With r²SCAN ΔSCF, we obtain for a defect pair of substitutional beryllium on the gallium site and substitutional fluorine on the nitrogen site in wurtzite GaN (charge -1, atom: Be with 1 F at 1.63 Å and 3 N at 1.75 to 1.82 Å, part of the defect) (remark: such values missed their lab check, which had only other elements) a Be 1s XPS chemical shift vs. Be on the Ga site (q = -1) of 0.40 eV.
Calculations on a defect pair of substitutional beryllium on the gallium site and substitutional carbon on the oxygen site in β-Ga2O3 (charge +3, on the Ga site with 6 O at 1.94 to 2.07 Å and the O site with 4 Ga at 1.87 to 2.07 Å, atom: Be with 4 O at 1.56 to 1.82 Å and 2 Ga at 2.53 Å, part of the defect) with HSE06 ΔSCF on r²SCAN geometries (remark: such values missed their lab check, which had only other elements) yield a Be 1s XPS chemical shift vs. Be on the Ga site (q = -1) of 2.18 eV.
With PBEsol ΔSCF on r²SCAN geometries, we obtain for Be on Al's site next to a vacancy of As in zinc-blende AlAs (space group F-43m) (charge +2, atom: Be with 3 As at 2.21 Å, part of the defect) (remark: such values missed their lab check, which had only other elements; one k-point can split like atoms by about 0.3 eV) a Be 1s XPS chemical shift vs. Be on the Al site (q = -1) of 1.29 eV.
With r²SCAN ΔSCF, we obtain for F on O's site next to F on O's site in wurtzite BeO (space group P63mc) (charge 0, atom: Be with 1 F at 1.53 Å, 2 O at 1.63 to 1.68 Å and 1 Be at 2.16 Å, 1.4 Å from the defect) (remark: such values missed their lab check, which had only other elements) a change in beryllium 1s binding energy from its perfect-crystal value of -0.96 eV.
With PBEsol ΔSCF on r²SCAN geometries, we obtain for a defect pair of substitutional beryllium on the boron site and substitutional silicon on the boron site in h-BN (at the measured lattice, charge 0, atom: Be with 3 N at 1.54 to 1.56 Å, part of the defect) (remark: such values missed their lab check, which had only other elements) a Be 1s XPS chemical shift vs. Be on the B site (q = -1) of 1.18 eV.